With HSE06 hybrid DFT, we obtain for Mo on Si's site in Si2ON2 in Cmc21 (remark: less sure for a partly filled d or f shell; the host's gap may be too narrow) a (−/2−) charge transition level above the VBM of 5.53 eV, a (−/2−) charge transition level below the CBM of 1.07 eV, a (2−/3−) charge transition level above the VBM of 5.81 eV and a (2−/3−) charge transition level below the CBM of 0.78 eV.
Calculations on Li incorporated on the Hf sublattice (Li_{Hf}) in monoclinic HfO2 in #14 (defects of charge -3 at 1×10²⁰ cm⁻³, no scattering by free electrons or holes, mean over crystal directions) with HSE06 (partly with r²SCAN force constants) + T-matrix and Boltzmann transport (remark: the same calculation in r2SCAN missed its lab check on dopants that give free carriers; the host's anharmonic force constants fit less well than usual; rough, as an atom is too loosely held to be harmonic) yield a phonon thermal conductivity at 300 K with the defect's mass mismatch but unchanged force constants of 12.2 W/m-K.
Calculations on an O atom (neighbours Ga at 1.84 Å (which has 4 O), Ga at 1.89 Å (3 O), Zn at 2.02 Å (4 O); 2.66 Å from the defect) at an O vacancy (charge +1; the missing O was bonded to 1 In and 2 Ga; nearest metals Ga at 1.6 Å, Ga at 2.8 Å, In at 2.8 Å, In at 2.9 Å and Zn at 3.2 Å) in amorphous In-Ga-Zn oxide (In:Ga:Zn = 1:2:1) with HSE06 on r²SCAN geometries (remark: a learned potential made the glass; this form is never the stable one in HSE06) yield a s contribution to the local spin moment in the PAW sphere of 0.008 electrons and a p-orbital spin population in the atom's PAW sphere of 0.058 electrons.
With LAK on r²SCAN geometries, we obtain for an O atom (bonded to 1 In, 1 Ga and 1 Zn; 2.70 Å from the defect) at an O vacancy (charge +2; the missing O was bonded to 2 In, 1 Ga and 1 Zn; nearest metals Ga at 2.2 Å, In at 2.3 Å, In at 2.6 Å, Zn at 3.7 Å and Zn at 3.7 Å) in low-density amorphous structure of InGaZnO4 at 5.53 grams per cubic centimetre (remark: such values missed their lab check; a learned potential made the glass; includes a lasting rearrangement of the glass) a ¹⁷O QCC (C_Q) of 5.09 MHz.
Calculations on the elementary step CH3NH* + * → CH3N* + H* on tetragonal WSi2(112) with Si termination with RPBE//rev-vdW-DF2 (remark: not checked against measurements) yield a ΔEr (each adsorbed species calculated separately) of 0.19 eV.
Calculations on the reaction H(g) → H(surface) on H-saturated Si(110) (one H bonded to each top Si atom) after 1.6 H per nm² has been adsorbed (1.25 nm² surface cell) with rev-vdW-DF2//r²SCAN+rVV10 (remark: r2SCAN+rVV10 missed its lab check on metals; a rebuilt layer, which a real surface needn't reach) yield a cumulative average reaction energy up to this coverage, starting from zero of -2.22 eV.
With TASK, we obtain for a near-interface O dangling bond back-bonded to three Hf for amorphous HfO2 on monolayer MoS2 (d_int = 1.5 Å (in a-HfO2, from interface #2)) (remark: one site in one model; a metastable level in HSE06; the defect moves or rebonds away from this site; the same calculation in HSE06 missed its lab check) a trap energy above the valence band of 1L MoS2, +1/0 transition of 0.35 eV.
With r2SCAN meta-GGA, we obtain for Rh on C's site in C in Fd-3m a net atomic charge of Rh from Bader analysis, defect charge state +1 of 0.55 e, a net atomic charge of Rh from Bader analysis, defect charge state 0 of 0.49 e and a net atomic charge of Rh from Bader analysis, defect charge state -1 of 0.42 e.
Calculations on HF attack on a SiF3-OSi(OH)F2 cluster representing SiO2 with Si–O bond rupture in aqueous medium (microsolvated by 3 extra waters, 1 mol/L etchant, associative route) with LC-ωPBE-D3(BJ)/SMD//B3LYP-D4 (remark: this method missed its lab check) yield a Gibbs energy of activation at 25 °C taken as the largest increase from the reactants or any preceding minimum of 25.4 kJ mol⁻¹ and a per-bond log10 TST rate (rate in s⁻¹) for 1 M etchant at T = 25 °C of 8.3.
With harmonic transition-state theory on r²SCAN+rVV10//rev-vdW-DF2, we obtain for the surface dissociation step CH3CH* + * → CH3C* + H* on Co/Si-terminated CoSi2(110) (remark: the same calculation in rev-vdW-DF2 missed its lab check on barriers; a much lower path may exist) a decadic logarithm of the forward rate coefficient in s⁻¹ at 200 °C of -0.6, a decadic logarithm of the forward rate coefficient in s⁻¹ at 300 °C of 1.8, a decadic logarithm of the forward rate coefficient in s⁻¹ at 400 °C of 3.5 and a 300 °C reverse rate constant per site at unit coverages, log10(k/s⁻¹) of 2.2.
With r²SCAN + harmonic transition-state theory, we obtain for a Si dangling bond bonded to two O atoms and one Si atom near the interface between SiO2 and Si(001) in model 2 (0.9 Å into the amorphous SiO2 from interface 1, total charge 0, reaction: Si-H + H′2 → Si-H′ + HH′) (remark: one path at one site in one model; only H's modes are counted; no tunnelling; the same calculation in HSE06 missed its lab check) a hydrogen/deuterium rate ratio of the forward reaction at 125 °C of 2.1, a hydrogen/deuterium rate ratio of the forward reaction at 400 °C of 2.1, a H/D KIE for the reverse step at 125 °C of 1.9 and a H/D KIE for the reverse step at 400 °C of 2.0.
With r²SCAN+rVV10, we obtain for a Cl atom (in Cl4W; bonded to W; one of 2 alike) of reacted WCl6 (split into Cl4W (on Ni and Si) and 2 × Cl (on Si)) on clean (010) face of orthorhombic NiSi (Pnma, shortest axis b) (surface coverage 0.89 nm⁻²) (remark: the thin slab distorts; the surface is metastable, as it has a lower form; other products may be lower) a bond distance R(Cl–W) of 2.32 Å and a vertical distance above the highest heavy atom of the adsorbate-free surface of 2.8 Å.